formula & symmetry & functional & mean electron effective mass [electron masses] \\
\hline
C6H12N10O3 & P-1 & r²SCAN+rVV10 & 11.00 \\
Ba2YVO6 & Fm-3m & r2SCAN & 1.10 \\
CuAs2O6 & C2/c & r2SCAN & 4.60 \\
Ba$_3$H$_5$I & Cmcm & r2SCAN & 0.57 \\